First-principles data

formula  space group  functional  result
SrP5  Pnma  r2SCAN  mean Bader charge (Sr) 1.50 e; mean Bader charge (P) -0.30 e
RbTiO(AsO4)  Pna21  r2SCAN  mean Bader charge (Rb) 0.89 e; mean Bader charge (Ti) 2.38 e; mean Bader charge (As) 2.84 e; mean Bader charge (O) -1.22 e